Formula & Case & Theory & Remark & C_Q (e²qQ/h) of ¹¹⁵In [MHz] & EFG asymmetry parameter η \\
\hline
a-In2O3 & In atom (neighbours O at 2.05, 2.14, 2.19, 2.20 and 2.54 Å; H at 1.86 Å; nearest metal In at 3.13 Å; 1.86 Å from the defect) at interstitial H (charge -1; as H on metal; nearest metals In at 1.9 Å, In at 1.9 Å, In at 2.7 Å, In at 2.7 Å and In at 3.4 Å) & LAK on r2SCAN geometries & such values missed their lab check, which had only other elements; a learned potential made the glass; usually not the lowest form at this charge; includes a lasting rearrangement of the glass; the sign means little, as η is near 1 & 220 & 0.93 \\